We ran RPBE on an O vacancy near the interface of Al-doped HfO₂/SiO₂ on Si(001) (0.8 Å into the amorphous SiO2 from interface 2, the first interface of SiO2 with HfO2, total charge 0, reaction: Si-Si + a free H atom → Si• + H-Si, or a bridge of H) (remark: one path at one site in one model; may include a change elsewhere in the stack; not checked against measurements) and found that its TS energy vs. the neutral site alone plus a free H atom is 0.31 eV and its FS energy w.r.t. neutral site + H atom at infinite separation is -0.49 eV.